NbO8Ti2V (Pmmm) by PBE (remark: doubtful: it includes the strain energy of another functional's geometry) → formation energy -2.79 eV per atom
Al2B2O7Sr (R32) by MACE-MPA-0 (machine-learned potential) → formation energy -3.01 eV per atom
AsCa4Sb (I4mm) by PBEsol → formation energy -0.92 eV per atom
C2Ge2HfSi3 (P3m1) by PBEsol → formation energy 0.11 eV per atom
PbSeTeZn (P3m1) by r2SCAN+rVV10 → formation energy -0.45 eV per atom
Al2NP (R3m) by MACE-MPA-0+D3(BJ) (machine-learned potential) → formation energy -0.81 eV per atom
SeTeZn2 (P-4m2) by PBE → formation energy -0.57 eV per atom
BiGaGeSe4 (I-4m2) by optB88-vdW (remark: doubtful: it includes the strain energy of another functional's geometry) → formation energy -0.20 eV per atom
Cu2RuTa (P4/mmm) by MS2 → formation energy -0.04 eV per atom
B2 AsTh by r2SCAN → formation energy -1.26 eV per atom
LaLuTa2O8 (P2) by PBE → formation energy -3.26 eV per atom
Ge4Ir2NiPt (Pm) by SevenNet-0 (machine-learned potential) → formation energy -0.40 eV per atom
Zn2InGaO5 (P63/mmc) by PBEsol → formation energy -1.68 eV per atom
MnP-type FeAs (Pnma) by r2SCAN+rVV10 (remark: doubtful: it includes the strain energy of another functional's geometry) → formation energy -0.14 eV per atom [measured: formation enthalpy = -43.51 kJ/mol (westerveldite, 298.15 K)]
AgInO6V2 (P4/mmm) by PBE (remark: doubtful: it includes the strain energy of another functional's geometry) → formation energy -1.70 eV per atom
B2TaTi (R-3m) by rSCAN (remark: doubtful: it includes the strain energy of another functional's geometry) → formation energy -0.60 eV per atom
AlN4Sc2Y (C2) by LAK (remark: doubtful: it includes the strain energy of another functional's geometry) → formation energy -1.68 eV per atom
CrFeB2 (Pmc21) by PBEsol → formation energy -0.47 eV per atom
Ti2AlN (P63/mmc) by PBEsol+SOC (remark: doubtful: it includes the strain energy of another functional's geometry) → formation energy -1.30 eV per atom
GePd8Si7 (Pm) by PET-OMat-S (machine-learned potential) → formation energy -0.51 eV per atom
Al3Cu (P4/mmm) by PBEsol → formation energy -0.11 eV per atom
ReSe2Te2W (P3m1) by MACE-MPA-0 (machine-learned potential) (remark: doubtful: it includes the strain energy of another functional's geometry) → formation energy -0.10 eV per atom
Si2SnGeO8 (Cmm2) by MACE-MPA-0 (machine-learned potential) → formation energy -2.21 eV per atom
L11 AgSbTe2 by SCAN (remark: doubtful: it includes the strain energy of another functional's geometry) → formation energy -0.08 eV per atom [measured: AgSbTe2 (Fm-3m): formation enthalpy = -44.5 kJ/mol, or -0.115 eV/atom (298 K, EMF)]
NbO6ScSn2 (Amm2) by RPBE (remark: doubtful: it includes the strain energy of another functional's geometry) → formation energy -2.14 eV per atom
BCo3CuLi2 (Fd-3m) by PBE → formation energy 0.07 eV per atom
GaIn3P3Sb (Pmm2) by PBEsol → formation energy -0.16 eV per atom
Hf3NbSe2Te6 (P3m1) by PET-MAD-S 1.6 (machine-learned potential) (remark: doubtful: it includes the strain energy of another functional's geometry) → formation energy -0.86 eV per atom
AlGaIn2N4 (Pm) by PET-OMat-S (machine-learned potential) → formation energy -0.44 eV per atom
Cd5Th3 (Cmcm) by r2SCAN → formation energy -0.13 eV per atom
Al2BiLaO6 (I-42m) by PBEsol → formation energy -2.77 eV per atom
CdSnTe2 (P4mm) by rVV10 → formation energy -0.06 eV per atom